Simulation summary

monoclinic MgCdZnO3 (P21), under biaxial strain of -3% in the (001) plane / vdW-DF-C09 / calculated smallest direct gap: 0.873 eV
Ag6Ti2MnF18 (P-3m1) / r²SCAN / largest spin moment on one atom: 2.870 μB
rutile CrO2, rutile-type starting structure / GGA-PBEsol / lattice constant a: 4.397 Å / lattice constant c: 2.890 Å / density: 4.993 g/cm³ / mean distance to the nearest neighbour: 1.886 Å / shortest distance from Cr to another atom: 1.886 Å [lab value: a = 4.42 Å (rutile), density = 4.8 g/cm³ (powder)]
monoclinic ZrTa2Nb3N6 (C2/m), under an applied pressure of 4 GPa / GGA-PBE / lattice constant a: 13.63 Å / lattice constant b: 3.126 Å / lattice constant c: 6.272 Å / density: 10.39 g/cm³ / mean distance to the nearest neighbour: 2.192 Å / shortest distance from Ta to its first shell of neighbours: 2.179 Å